DFT results

| Compound | Space group | System | Method | Remark | Result |
|---|---|---|---|---|---|
| polar Pca2₁ ZrO2 containing Sb on 12.5% of cation sites together with compensating O-site vacancies on 3.12% of O sites | - | stress-free, one quasi-random Zr28Sb4O62 cell, single domain, axis 1 the long one and 3 along the polarization as counted from fluorite | r2SCAN | not checked against measurements | elastic constant C11 247 GPa; elastic constant C22 271 GPa; elastic constant C33 249 GPa; elastic constant C23 57 GPa; elastic constant C13 81 GPa; elastic constant C12 109 GPa |
| TiSi2 | Fddd | randomly distributed N interstitials, 2.9 per 100 lattice sites | r2SCAN on PBEsol geometries | - | density of states at the Fermi level 0.32 states/(eV atom) |